Formula	Symmetry	System	Method	Remark	Result
monoclinic TaSnSe4	P2/m, no. 10	-	PBE+D3(BJ)	-	D(E) averaged from about 0.2 eV below to about 0.2 eV above E_F 0.420 states/eV per atom; G_VRH 22.54 GPa; Hill-averaged Young's modulus 56.00 GPa
orthorhombic PdAuSn8	C222, no. 21	-	RPBE	doubtful	D(E) averaged from about 0.2 eV below to about 0.2 eV above E_F 0.436 states/eV per atom
trigonal PTaC2	P3m1, no. 156	two-dimensional structure, 2 ML	DFT-LDA	-	D(E) averaged from about 0.2 eV below to about 0.2 eV above E_F 0.265 states/eV per atom
PtNiGeSi	-	(110)-oriented film, ~7 Å thick ({110} of the parent tetragonal lattice), outermost Ge replaced by Hf	r2SCAN meta-GGA	doubtful	D(E) averaged from about 0.2 eV below to about 0.2 eV above E_F 0.281 states/eV per atom
orthorhombic HfTa2C3	Immm, no. 71	(001) face, 19.2 Å thick layer	GGA-PBE	-	D(E) averaged from about 0.2 eV below to about 0.2 eV above E_F 0.282 states/eV per atom
α-Fe	-	(111) face, 9.8 Å thick layer	DFT-LDA	-	D(E) averaged from about 0.2 eV below to about 0.2 eV above E_F 1.200 states/eV per atom; spin polarisation in the vicinity of the Fermi level 7.28 %; largest atomic spin magnetic moment 2.957 Bohr magnetons
rock-salt InN	Fm-3m	(001) surface, 9.4 Å film	PW91	-	D(E) averaged from about 0.2 eV below to about 0.2 eV above E_F 0.086 states/eV per atom
ScVSiGe	Pmc21	-	GGA-PBEsol	-	D(E) averaged from about 0.2 eV below to about 0.2 eV above E_F 0.403 states/eV per atom